crystal & symmetry & case & method & remark & result \\
\hline
Be$_2$RbF$_5$ & C2, no. 5 & sheared by +1.5% between the [010] and [100] axes & PBEsol & - & calculated minimum direct band gap 7.247 eV \\
GaNiFeMn & F-43m, no. 216 & - & TM & - & mean atomic volume 11.5 Å³ per atom \\
Nb$_2$Ta$_2$GeSi & P4mm, no. 99 & - & mBEEF & - & formation enthalpy -0.33 eV/atom \\
BaHfSb2O8 & C2/m & on the lattice of BaHfAs2O8 & PBEsol & without LO-TO splitting & maximum zone-center phonon frequency (no LO-TO splitting) 849 cm^-1 \\
wolframite-type scandium tantalate & P2/c, no. 13 & uniaxially strained by -1% along [100] & PBEsol & - & lowest Γ-point phonon frequency excluding acoustic modes (imaginary reported as negative) 113.0 cm^-1; one-third of the trace of the high-frequency dielectric tensor 5.107; n$_{avg}$ (long-wavelength limit, mean over directions) 2.260 \\
NiLiMg$_2$ & P4/mmm, no. 123 & - & LDA & without LO-TO splitting & maximum zone-center phonon frequency (no LO-TO splitting) 432 cm^-1 \\
Cs6OTe2 & Fm-3m & - & MACE-MPA-0 (machine-learned potential) & - & polycrystalline shear modulus in the Voigt-Reuss-Hill approximation 3.87 GPa; Hill Young's modulus E$_H$ 10.54 GPa; elastic stiffness constant C$_{11}$ 25.57 GPa; elastic stiffness constant C$_{12}$ 6.31 GPa; elastic stiffness constant C$_{44}$ 1.87 GPa; ν (Hill average) 0.362 \\
Be$_4$SO$_7$ & F-43m, no. 216 & - & G0W0+BSE & - & lowest direct exciton binding energy 0.539 eV; index of refraction at 589 nm (excitons included) 1.722 \\
Pd$_3$Ru$_3$Ge$_2$Si & P-6, no. 174 & - & r2SCAN+SOC & - & density of states within about 0.2 eV of the Fermi energy 0.938 states/eV per atom \\
Ni$_3$Pt$_2$ & R-3m, no. 166 & - & r²SCAN & - & formation enthalpy -0.05 eV/atom \\
YTeBr & Pmmn, no. 59 & ε$_{biax}$ = -1% in the (001) plane & r2SCAN+D3(BJ) & without LO-TO splitting & maximum zone-center phonon frequency (no LO-TO splitting) 202 cm^-1 \\
TiTaWPt & F-43m & - & PET-MAD-S 1.6 (machine-learned potential) & - & lowest Γ-point phonon frequency excluding acoustic modes (imaginary reported as negative) 126.5 cm^-1 \\